Computed values

Task: estimate the LC-ωPBE-D3(BJ)/SMD//B3LYP-D4 with no outer waters result for the aqueous conversion of [YF2(H2O)6]⁺ (dodecahedral, singlet) to [YF2(H2O)7]⁺ (capped square antiprismatic, singlet) (H₂O(l) used to balance the equation) (remark: not checked against measurements).
Answer: standard Gibbs free energy change at 25 °C 26.9 kJ/mol

Task: estimate the PBE0-D3(BJ)/SMD//B3LYP-D4 with no outer waters result for the aqueous conversion of [Zn(C2H2N3)(H2O)5]⁺ (octahedral, singlet, ligand bound by 1 ring N) to [Zn(C2H3N3)(OH)(H2O)3]⁺ (trigonal bipyramidal, singlet, ligand bound by 1 ring N, protonated at ring N) (balanced by liquid water; ligand, in any protonation state: 1,2,3-triazole) (remark: not checked against measurements).
Answer: standard Gibbs free energy change at 25 °C 14.6 kJ/mol

Task: estimate the ωB97M-V/SMD//B3LYP-D4 with no outer waters result for the aqueous conversion of [Cd(OH)2(H2O)3] (distorted square pyramidal, singlet) to [Cd(OH)2(H2O)] (T-shaped, singlet) (H₂O(l) used to balance the equation) (remark: not checked against measurements).
Answer: standard Gibbs free energy change at 25 °C -0.1 kJ/mol

Q: What does LC-ωPBE-D3(BJ)/SMD//B3LYP-D4 with no outer waters give for the aqueous conversion of [VO2(H2O)4]⁺ (distorted octahedral, singlet) to [VO2(H2O)3]⁺ (trigonal bipyramidal, singlet) (H₂O(l) used to balance the equation) (remark: not checked against measurements)?
A: The standard Gibbs free energy change at 25 °C is -2.3 kJ/mol.

Q: What does ωB97M-V/SMD//B3LYP-D4 with 12 explicit outer waters and a learned potential's vibrations give for the aqueous conversion of C5H8O2 (singlet, protonated at C) to C5H8O2 (singlet, closed by a hydrogen bond from an acidic OH to another of its oxygens, protonated at carbonyl O) (ligand, in any protonation state: acetylacetonate) (remark: not checked against measurements; unsure by about 10 kJ/mol)?
A: The standard Gibbs free energy change at 25 °C is 12.0 kJ/mol.

Q: What does PBE0-D3(BJ)/SMD//B3LYP-D4 with no outer waters give for the aqueous conversion of [NiCl3(H2O)3] (octahedral, doublet) to [NiCl3(H2O)2] (square pyramidal, quartet) (H₂O(l) used to balance the equation) (remark: not checked against measurements; spin-contaminated)?
A: The standard Gibbs free energy change at 25 °C is 9.0 kJ/mol.

Q: What does PBE0-D3(BJ)/SMD//B3LYP-D4 with no outer waters give for the aqueous conversion of [Cu(C6H4O2)(OH)(H2O)]⁻ (square planar, doublet, ligand bound by 2 phenolic O) to [Cu(C6H4O2)(OH)]⁻ (T-shaped, doublet, ligand bound by 2 phenolic O) (balanced by liquid water; ligand, in any protonation state: catecholate) (remark: not checked against measurements)?
A: The standard Gibbs free energy change at 25 °C is 26.9 kJ/mol.

Q: What does ωB97M-V/SMD//B3LYP-D4 with no outer waters give for the aqueous conversion of [Cu(C2H3N3)(OH)] (linear, singlet, ligand bound by 1 ring N, protonated at ring N) to [Cu(C2H2N3)(H2O)] (linear, singlet, ligand bound by 1 ring N) (balanced by liquid water; ligand, in any protonation state: 1,2,4-triazole) (remark: not checked against measurements)?
A: The standard Gibbs free energy change at 25 °C is -3.1 kJ/mol.